Computed values

## LiDyPb (F-43m)
r2SCAN results
density: 8.67 g/cm3
D(EF): 0.13 per eV per atom

## magnesium titanium boride (Mg3Ti2B10) (P6/mmm)
PBE results
density: 3.32 g/cm3
E_hull (compound itself excluded from the hull): 20 meV/atom
cohesive energy (E_coh): 5.65 eV atom⁻¹
D(EF): 0.16 per eV per atom

## cesium silver chloride (Cs2AgCl4) (Cmmm)
HSE06 with spin-orbit coupling results
calculated E_gap: 0.45 eV

## ScLiSi2O6 pyroxene (C2/c)
DD-r2SCANH results
calculated E_gap: 9.19 eV

## sodium rhenium nitride (Na4ReN3) (Cc)
r2SCAN results
E_f: -0.43 eV atom⁻¹

## rock-salt InTe
r2SCAN results
density: 6.66 g/cm3
cohesive energy (E_coh): 2.72 eV atom⁻¹
D(EF): 0.46 per eV per atom
measured: InTe (I4/mcm): density 6.29 g/cm³ (298 K)

## lithium beryllium fluoride (Li2BeF4) (Cmcm)
r2SCAN results
magnetization M: 0.00 μB per atom

## cesium mercury chloride (CsHg3Cl5) (Cmcm)
r2SCAN+rVV10 results
calculated E_gap: 1.73 eV